Simulation summary

formula	case	theory	remark	result
Bi atom at a Σ9 [1$\bar{1}$0] asymmetric tilt boundary with (111)/($\bar{1}$$\bar{1}$5) boundary planes in fcc Cu	Cu substitutional site, 1.4 Å off the boundary plane, 1 solute/1.00 nm²	r2SCAN	this method missed its lab check	solute segregation energy, referenced to a substitutional site in bulk Cu (negative values favour segregation) -0.69 eV
V segregant at the Ta-terminated Cu(111)/WC-type TaN(0001) coincidence interface	one solute per 0.66 nm² of interface, lattice-matched at 4:3 surface cells with a 30° twist, mismatch strain of -0.6% and -0.6% taken up by TaN	RPBE	not checked against measurements; an idealized interface, with no sites tried inside the TaN	minimum segregation energy over all sites, relative to a substitutional site in bulk Cu (negative if bound) -0.51 eV